DFT results

compound & space group & case & functional & calculated direct gap E$_g$,dir [eV] \\
\hline
Al$_2$CO & P-4m2 & +3% isotropic strain within the (001) plane & revM11 & 7.970 \\
RbBaAs & P6$_3$/mmc & - & HSE06 & 1.301 \\